Calculated properties

We ran BEEF-vdW against the same mixture relaxed again on rhombohedral Sc2NbWC3H (R3m) (compare: mixture) and found that its reaction energy for formation from competing phases with the BEEF-vdW functional is 7 meV/atom.